First-principles data

| crystal | case | functional | remark | polarization switching barrier [meV per formula unit] |
|---|---|---|---|---|
| HfO₂ (Pca2₁) | (111) film, 0% biaxial strain, homogeneous switching with exchange of the polar and spacer layers | PBEsol | not checked against measurements; another path to the same state is lower | 87.2 |